Computed values

At the RPBE//r²SCAN+rVV10 level, the reaction OH(surface) + HF(g) → F(surface) + H2O(g) on hydroxylated m-ZrO2(001) (7.5 bridging OH nm⁻²) after exchange of 1.9 OH nm⁻² for F (surface area of 1.07 nm² per cell) (remark: not checked against measurements) shows a mean differential reaction energy over the range from zero to this coverage of -0.58 eV and a ΔEr averaged over the coverage interval starting at 0.9 nm⁻² and ending at this coverage of -0.58 eV.